Calculated properties

HSE06 gives InZnNS (space group R3m) (carriers: electrons) an electron mass in HSE06, in the lightest direction of 0.15 mₑ, an electron mass in HSE06, in the heaviest direction of 0.17 mₑ, an assured density-of-states mass of the electrons in HSE06 of 0.15 mₑ, a complexity factor of the electrons in HSE06 of 0.9, an assured complexity factor of the electrons in HSE06 of 0.9 and a least vertical distance from the electrons' band to the next, near its edge, in HSE06 of 1.39 eV. HSE06 gives CdNa$_4$P$_2$ (space group Cc) (carriers: electrons) an electron mass in HSE06, in the lightest direction of 0.12 mₑ, an electron mass in HSE06, in the heaviest direction of 0.14 mₑ, an assured density-of-states mass of the electrons in HSE06 of 0.12 mₑ, a complexity factor of the electrons in HSE06 of 0.9, an assured complexity factor of the electrons in HSE06 of 0.9 and a least vertical distance from the electrons' band to the next, near its edge, in HSE06 of 0.87 eV.